DFT results

Q: What does r²SCAN give for copper replacing boron in BN (boron nitride) [F-43m] (charge -2, atom: B with 4 N at 1.48 to 1.59 Å, 2.6 Å from the defect)?
A: The Bader charge of B (ground state) is 2.23 e and the change in the Bader charge of B (from the perfect crystal) is 0.00 e.

Task: estimate the r²SCAN result for the (B(C) + H(i)) complex in 4H-carborundum (4H polytype, charge 0, on the C site with 4 Si at 1.89 Å, atom: B with 1 H at 1.18 Å and 4 Si at 1.94 to 2.03 Å, part of the defect).
Answer: Bader charge of B (ground state) -1.27 e

Q: What does r²SCAN on r²SCAN+rVV10 geometries give for a B atom (bonded to 3 H, and to 2 Ru and Al of the surface) of intact adsorbed BH3 on bare RuAl (110) substrate (coverage 1.00 per nm²) (remark: partly dissociated, with a bond stretched by over 18%)?
A: The Bader charge of B (ground state) is 0.84 e, the Bader charge of B (with the core hole, counting its charge) is -0.56 e and the adsorbate's gain of Bader electrons with the core hole (which overstates the charge transfer) is 1.11.

Q: What does r²SCAN give for the (B(Si) + Na(i)) complex in low quartz (silicon(IV) oxide) (charge 0, atom: B with 4 O at 1.43 to 1.52 Å, part of the defect)?
A: The Bader charge of B (ground state) is 2.44 e.